| Formula | System | Theory | Remark | Result |
|---|---|---|---|---|
| P on Ge's site with added H near the interface of pseudomorphic Si0.5Ge0.5 on Si(001) | z = 3.5 Å into Si0.5Ge0.5, with z = 0 at interface 1 | r²SCAN | one site in one model; one charge is only metastable; the passivant doesn't stay bonded at the defect; the same calculation in HSE06 missed its lab check | energy of the +2/+1 transition level relative to the valence-band edge of Si0.5Ge0.5 -0.28 eV; energy of the +2/0 transition level relative to the valence-band edge of Si0.5Ge0.5 -0.36 eV; energy of the +1/0 transition level relative to the valence-band edge of Si0.5Ge0.5 -0.44 eV |
| a regular Si-Si bond near the interface of SiO2 on Si0.5Ge0.5(001) strained to Si | 1.5 Å into the Si0.5Ge0.5 from interface 1, at a site bonded to 1 Ge + 1 O + 2 Si | TASK | one site in one model; one charge is only metastable; the same calculation in HSE06 missed its lab check | energy of the +2/0 transition level relative to the valence-band edge of Si0.5Ge0.5 -1.49 eV |